Calculations on CdAl₄As₄S in R3m, no. 160 with DFT (PBEsol) yield a formation energy per atom of -0.49 eV/atom. Calculations on Sc₂AuGa₃ in P3m1, no. 156 with vdW-DF2 yield a formation energy per atom of -0.51 eV/atom. Calculations on Ru₃CuSi₂ in P4/mmm, no. 123 with r²SCAN-L (remark: doubtful: it includes the strain energy of another functional's geometry) yield a formation energy per atom of -0.26 eV/atom. Calculations on ordered HgS₀.₅Se₀.₅ in Pmc2₁, no. 26 with r2SCAN meta-GGA yield a formation energy per atom of -0.24 eV/atom.